Relaxed structures from a DFT study of Co at the Σ3 (111)[1-10] symmetric tilt grain boundary (coherent twin) in fcc Ir

They can include metastable forms and reference structures, such as a clean host or a free molecule. Learned potentials proposed many of the starting structures, and made any amorphous part.

A bicrystal and its third vector (CoIr143, net moment 3 μB), relaxed in r2SCAN:
144
Lattice="8.1564 -4.7091 0 8.1564 4.7091 0 0 0 26.6184" pbc="T T T"
Ir 6.119 -3.533 0
Ir 8.838 -3.533 0
Ir 2.041 -1.178 0
Ir 4.759 -1.178 0
Ir 7.478 -1.178 0
Ir 10.198 -1.177 0
Ir 12.917 -1.178 0
Ir 3.401 1.176 0
Ir 6.119 1.176 0
Ir 8.838 1.176 0
Ir 11.557 1.176 0
Ir 7.478 3.531 0
Ir 7.48 -4.318 2.227
Ir 3.401 -1.964 2.23
Ir 6.12 -1.963 2.229
Ir 8.839 -1.964 2.227
Ir 11.557 -1.963 2.229
Ir 2.041 0.392 2.227
Ir 4.761 0.391 2.23
Ir 7.479 0.391 2.23
Ir 10.198 0.391 2.23
Ir 12.916 0.391 2.23
Ir 6.12 2.746 2.23
Ir 8.839 2.746 2.229
Ir 4.76 -2.747 4.436
Ir 7.479 -2.748 4.436
Ir 10.197 -2.748 4.436
Ir 0.681 -0.393 4.436
Ir 3.401 -0.394 4.437
Ir 6.119 -0.394 4.436
Ir 8.838 -0.392 4.437
Ir 11.557 -0.394 4.436
Ir 14.274 -0.394 4.437
Ir 4.759 1.962 4.436
Ir 7.479 1.961 4.436
Ir 10.196 1.961 4.436
Ir 6.12 -3.533 6.658
Ir 8.838 -3.533 6.661
Ir 2.041 -1.178 6.658
Ir 4.762 -1.18 6.664
Ir 7.479 -1.178 6.658
Ir 10.196 -1.179 6.658
Ir 12.914 -1.179 6.664
Ir 3.4 1.176 6.657
Ir 6.119 1.176 6.658
Ir 8.838 1.179 6.664
Ir 11.557 1.176 6.658
Ir 7.478 3.532 6.658
Ir 7.481 -4.317 8.883
Ir 6.118 -1.963 8.879
Ir 8.838 -1.965 8.883
Ir 11.558 -1.962 8.879
Ir 2.04 0.392 8.883
Ir 4.759 0.394 8.883
Ir 7.478 0.389 8.883
Ir 10.199 0.389 8.883
Ir 12.918 0.394 8.883
Ir 6.122 2.746 8.883
Ir 8.838 2.745 8.879
Ir 11.555 2.746 8.883
Ir 7.489 -2.754 11.104
Ir 10.186 -2.754 11.104
Ir 4.762 -2.746 11.089
Ir 0.681 -0.381 11.104
Ir 3.392 -0.388 11.091
Ir 6.119 -0.397 11.089
Ir 8.837 -0.402 11.091
Ir 11.556 -0.397 11.089
Ir 14.283 -0.388 11.091
Ir 4.756 1.963 11.089
Ir 7.481 1.963 11.089
Ir 10.194 1.963 11.089
Ir 6.136 -3.537 13.308
Co 8.837 -3.534 13.309
Ir 2.036 -1.161 13.309
Ir 4.758 -1.177 13.308
Ir 7.491 -1.191 13.308
Ir 10.185 -1.191 13.308
Ir 12.918 -1.177 13.308
Ir 3.383 1.172 13.309
Ir 6.119 1.176 13.308
Ir 8.838 1.174 13.308
Ir 11.557 1.176 13.308
Ir 7.483 3.548 13.308
Ir 7.489 -2.754 15.514
Ir 10.187 -2.754 15.513
Ir 4.763 -2.746 15.528
Ir 0.682 -0.381 15.513
Ir 3.393 -0.389 15.527
Ir 6.12 -0.397 15.528
Ir 8.838 -0.403 15.527
Ir 11.557 -0.397 15.528
Ir 14.284 -0.389 15.527
Ir 4.757 1.963 15.528
Ir 7.482 1.963 15.528
Ir 10.195 1.963 15.528
Ir 7.48 -4.317 17.735
Ir 6.118 -1.962 17.739
Ir 8.838 -1.964 17.735
Ir 11.558 -1.962 17.739
Ir 2.039 0.393 17.734
Ir 4.758 0.394 17.735
Ir 7.477 0.389 17.735
Ir 10.198 0.389 17.735
Ir 12.917 0.394 17.735
Ir 6.121 2.746 17.735
Ir 8.838 2.745 17.739
Ir 11.554 2.746 17.735
Ir 6.12 -3.533 19.96
Ir 8.838 -3.533 19.957
Ir 2.041 -1.177 19.96
Ir 4.762 -1.179 19.953
Ir 7.479 -1.179 19.96
Ir 10.197 -1.178 19.96
Ir 12.914 -1.18 19.954
Ir 3.4 1.176 19.96
Ir 6.119 1.176 19.96
Ir 8.838 1.179 19.954
Ir 11.557 1.176 19.96
Ir 7.478 3.532 19.96
Ir 4.76 -2.748 22.181
Ir 7.479 -2.748 22.182
Ir 10.197 -2.748 22.182
Ir 0.682 -0.393 22.182
Ir 3.402 -0.394 22.181
Ir 6.119 -0.394 22.181
Ir 8.838 -0.392 22.18
Ir 11.557 -0.394 22.181
Ir 14.275 -0.394 22.181
Ir 4.76 1.961 22.181
Ir 7.48 1.961 22.181
Ir 10.197 1.961 22.181
Ir 7.479 -4.317 24.391
Ir 3.4 -1.963 24.389
Ir 6.119 -1.963 24.389
Ir 8.837 -1.964 24.391
Ir 11.556 -1.963 24.389
Ir 2.04 0.392 24.391
Ir 4.76 0.392 24.389
Ir 7.478 0.392 24.389
Ir 10.197 0.392 24.388
Ir 12.916 0.392 24.389
Ir 6.119 2.746 24.389
Ir 8.838 2.746 24.39

A bicrystal and its third vector (CoIr59, net moment 2.6 μB), relaxed in r2SCAN:
60
Lattice="4.0782 2.3546 0 -5.4376 4.7091 0 0.0001 0.0003 26.5937" pbc="T T T"
Ir 0.679 1.177 0
Ir -3.398 3.532 0
Ir -0.681 3.533 0
Ir 2.039 3.532 0
Ir -2.039 5.888 0
Ir -2.038 2.749 2.23
Ir 0.681 2.749 2.23
Ir 3.4 2.749 2.227
Ir -3.397 5.103 2.23
Ir -0.678 5.103 2.23
Ir -0.678 1.964 4.438
Ir 2.04 1.963 4.438
Ir -4.756 4.319 4.438
Ir -2.037 4.318 4.437
Ir 0.681 4.318 4.437
Ir 0.678 1.176 6.667
Ir -3.395 3.531 6.661
Ir -0.679 3.536 6.661
Ir 2.04 3.532 6.656
Ir -2.039 5.888 6.657
Ir -2.042 2.748 8.88
Ir 0.682 2.746 8.883
Ir 3.401 2.749 8.884
Ir -3.399 5.104 8.883
Ir -0.681 5.099 8.88
Ir -0.669 1.958 11.107
Ir 2.037 1.961 11.104
Ir -4.757 4.328 11.107
Ir -2.042 4.323 11.089
Ir 0.683 4.311 11.089
Co 0.685 1.181 13.297
Ir -3.388 3.54 13.297
Ir -0.669 3.537 13.297
Ir 2.044 3.512 13.297
Ir -2.053 5.902 13.297
Ir -0.669 1.958 15.487
Ir 2.037 1.962 15.491
Ir -4.757 4.329 15.488
Ir -2.042 4.323 15.505
Ir 0.683 4.311 15.505
Ir -2.042 2.748 17.714
Ir 0.682 2.746 17.711
Ir 3.401 2.749 17.71
Ir -3.399 5.105 17.711
Ir -0.681 5.099 17.714
Ir 0.678 1.177 19.927
Ir -3.395 3.531 19.933
Ir -0.679 3.536 19.933
Ir 2.041 3.533 19.938
Ir -2.039 5.888 19.937
Ir -0.678 1.965 22.156
Ir 2.04 1.964 22.156
Ir -4.756 4.319 22.156
Ir -2.037 4.319 22.157
Ir 0.682 4.319 22.158
Ir -2.037 2.749 24.364
Ir 0.681 2.749 24.365
Ir 3.4 2.749 24.367
Ir -3.397 5.104 24.364
Ir -0.678 5.104 24.364

A bicrystal and its third vector (CoIr35, net moment 2.4 μB), relaxed in r2SCAN:
{"group": "Amm2", "cell": {"a": 26.554, "b": 8.156, "c": 4.709}, "sites": [["Co", "2a", 0, 0, 0.1667], ["Ir", "2b", 0.5, 0, 0.167], ["Ir", "4c", 0.0818, 0, 0.4981], ["Ir", "4c", 0.1656, 0, 0.833], ["Ir", "4c", 0.2486, 0, 0.1668], ["Ir", "4c", 0.3329, 0, 0.4997], ["Ir", "4c", 0.416, 0, 0.8338], ["Ir", "4d", 0, 0.1666, 0.6667], ["Ir", "4e", 0.5, 0.1667, 0.6669], ["Ir", "8f", 0.0818, 0.1656, 0.0011], ["Ir", "8f", 0.1656, 0.1669, 0.3336], ["Ir", "8f", 0.2494, 0.1667, 0.6668], ["Ir", "8f", 0.3329, 0.1665, 0.0004], ["Ir", "8f", 0.416, 0.1665, 0.3334]]}
